Simulation summary

C6H18N8O6S2 (P-1) was studied in DD-PBE0, where its calculated VBM–CBM gap equals 5.93 eV.
Within GGA-PBEsol, Au2InBi2 (P21/m) (remark: doubtful) is found to have an electronic density of states near the Fermi level (within about 0.2 eV) of 0.360 states/eV per atom.
Cu2ZnSnSe4 (I-42m) (+6.75% shear, axes [110] and [001]) was studied in B3PW91 (remark: doubtful: the step to a band edge, which was taken from another method's bands, may not hold here), where its calculated direct band gap equals 0.768 eV. Measurements on unstrained Cu2ZnSnSe4 (kesterite, I-4) find a band gap of 1.0 eV (approximate value).
MoWCoNi2Si4 (C2) (at 8 GPa) was studied in HSE06 hybrid DFT, where its calculated VBM–CBM gap equals 0.00 eV.
SrAg3Al2 (P6/mmm) (+1.5% uniaxial deformation along [0001]) was studied in r2SCAN meta-GGA, where its cell volume per atom equals 20.8 A^3/atom.
pyrochlore La2Zr2O7 was studied in GGA-PBEsol, where its me* equals 0.98 m_0.
MgHgZnS3 (P3m1) was studied in DFT-LDA, where its cell volume per atom equals 21.6 A^3/atom.
Within rev-vdW-DF2, Mo2VSe4Te2 (P3m1) is found to have a formation enthalpy of -0.51 eV atom⁻¹.
Within PET-OMat-S (machine-learned potential), Nb3Pd4Si4 (Immm) is found to have an incompressibility of 175 GPa.
La6YSe8 (Fm-3m) was studied in r2SCAN meta-GGA (remark: without LO-TO splitting), where its maximum zone-center phonon frequency (no LO-TO splitting) equals 182 cm-1.
IrO2 (Pa-3) was studied in PET-MAD-S 1.6 (machine-learned potential), where its vL (polycrystal) equals 6.258 km/s, its polycrystalline shear wave velocity equals 3.642 km/s and its Debye temperature ΘD from the average sound velocity equals 564.4 K.
CaLa2RhO6 (R-3) (-2.25% (0001) biaxial strain) was studied in r2SCAN meta-GGA (remark: doubtful: the average over energy may be far from the value at the Fermi level itself, and can even change the other way), where its electronic density of states near the Fermi level (within about 0.2 eV) equals 0.492 states/eV per atom.